Simulation summary

When orthorhombic Tl<sub>2</sub>H<sub>2</sub>I<sub>3</sub>Br (Fmm2, no. 42) is calculated with HSE06+BSE, the refractive index at 589 nm with excitons is 2.635.

When cubic CaAlNi<sub>4</sub> (F-43m, no. 216) (on the lattice of CaMgNi4) is calculated with PBEsol, the lowest optical phonon at the zone centre (negative if imaginary) is 120.4 cm⁻¹.

When rhombohedral Ti<sub>2</sub>AlC (R3m, no. 160) is calculated with SevenNet-0 (machine-learned potential), the volume is 13.9 Å³/atom.

We ran r²SCAN+rVV10 on rhombohedral Zn<sub>2</sub>In<sub>3</sub>AlO<sub>8</sub> (R-3m, no. 166) and found that its formation energy is -2.04 eV/atom.

We ran r²SCAN+SOC on FrInTe2 (P63/mmc) and found that its mean electron effective mass is 0.32 m_e.

When monoclinic lutetium orthovanadate (P2/c, no. 13) is calculated with HSE06 (remark: doubtful: it includes the strain energy of another functional's geometry), the formation energy is -2.98 eV/atom.

Experiment gives unstrained Bi (rhombohedral, R-3m) a highest zone-centre phonon of 100 cm⁻¹ (inelastic neutron scattering). We ran HSE12 on rhombohedral bismuth (-0.8% biaxial strain in the (11-20) plane) (remark: without LO-TO splitting) and found that its highest zone-center phonon frequency is 121 cm-1.

We ran TM on rhombohedral MgHfF<sub>6</sub> (R-3, no. 148) (on the lattice of MgTiF6) (remark: doubtful: it relaxed to a cell whose proportions differ from the given one's by over 8%) and found that its calculated smallest direct gap is 7.977 eV.

When trigonal GaAl<sub>2</sub>N<sub>2</sub>P (P3m1, no. 156) is calculated with r²SCAN (remark: doubtful), the phonon-limited resistivity at 300 K is 35.8 μΩ cm.

When TiFeCoSi (F-43m) (-0.75% biaxial strain in the (001) plane) is calculated with MACE-MPA-0 (machine-learned potential) (remark: without LO-TO splitting), the highest zone-center phonon frequency is 357 cm-1.

We ran HSEsol on orthorhombic CaZnGe (Cmcm, no. 63) and found that its calculated band gap is 0.00 eV.

When Cd2SSe (R3m) is calculated with LDA, the volume is 25.9 Å³/atom.

We ran r²SCAN+D3(BJ) on orthorhombic Al<sub>3</sub>BP<sub>3</sub>Sb (Amm2, no. 38) and found that its formation energy is -0.38 eV/atom.

When orthorhombic Mg<sub>2</sub>PbSnTe<sub>4</sub> (Pmm2, no. 25) is calculated with r²SCAN+rVV10, the formation energy is -0.66 eV/atom.

When Ag2NaLiZn2Se4 (C222) is calculated with PBEsol, the hole mass (harmonic mean over directions) is 0.725 m_e.

We ran r²SCAN+SOC on rhombohedral Al<sub>2</sub>B<sub>2</sub>P<sub>3</sub>Sb (R3m, no. 160) and found that its calculated smallest direct gap is 0.841 eV.